Calculated properties

- orthorhombic KBaBiUO7 (No. 74), temperature: 900, carriers: electrons, doping: 19: DFT (r2SCAN) thermoelectric power factor (PF) anisotropy ratio, best/worst axis, with electron doping optimised for the best axis (AMSET, T = 900 K) 95.9, ZT at optimal n-type doping (T = 900 K, assumed κL) 0.22, electron deformation potential 3.4 eV, electronic relative permittivity εel provided to AMSET 4.4, static permittivity entered in the AMSET transport calculation 15.3, effective POP energy 44 meV
- AgInSiTe4 (I-4), temperature: 900, carriers: electrons, doping: 19: DFT (r2SCAN) thermoelectric power factor (PF) anisotropy ratio, best/worst axis, with electron doping optimised for the best axis (AMSET, T = 900 K) 1.9, ZT at optimal n-type doping (T = 900 K, assumed κL) 0.96, electron deformation potential 1.1 eV, electronic relative permittivity εel provided to AMSET 9.3, static permittivity entered in the AMSET transport calculation 11.6, effective POP energy 19 meV
- Y2GeI2 (R-3m), temperature: 900, carriers: electrons, doping: 19: DFT (r2SCAN) thermoelectric power factor (PF) anisotropy ratio, best/worst axis, with electron doping optimised for the best axis (AMSET, T = 900 K) 165.1, ZT at optimal n-type doping (T = 900 K, assumed κL) 1.38, electron deformation potential 2.0 eV, electronic relative permittivity εel provided to AMSET 10.1
- orthorhombic Mg3BiSb5 (No. 24), temperature: 900, carriers: electrons, doping: 19: DFT (r2SCAN) thermoelectric power factor (PF) anisotropy ratio, best/worst axis, with electron doping optimised for the best axis (AMSET, T = 900 K) 2.5, ZT at optimal n-type doping (T = 900 K, assumed κL) 2.09, electron deformation potential 2.4 eV, electronic relative permittivity εel provided to AMSET 14.9
- Mg6As3P (Ia-3): AMSET without the carriers' screening of phonons (r2SCAN's bands fitted to HSE06's, with spin-orbit coupling) thermoelectric power factor (PF) anisotropy ratio, best/worst axis, with electron doping optimised for the best axis (AMSET, T = 900 K) 1.0, maximum n-type power factor along the best axis at 900 K (AMSET) 14.1 μW/(cm K²), electron conductivity σn at 900 K (10¹⁹ electrons/cm³, AMSET) 43 S/cm, AMSET carrier mobility at an n-type doping level of 10¹⁹ cm⁻³ and T = 900 K 27 cm² V⁻¹ s⁻¹